Computed values

* rhombohedral BaSrTi2O6 (space group R3m, #160): DFT (PBE) (remark: doubtful: the cell and its end members may not have kept one structure) energy of mixing from BaTiO3 and SrTiO3 in the R3m structure 7.594 meV/atom
* trigonal BaSr2Ti3O9 (space group P3m1, #156): TPSS (remark: doubtful: it includes the strain energy of another functional's geometry) energy of mixing from BaTiO3 and SrTiO3 in the R3m structure 4.750 meV/atom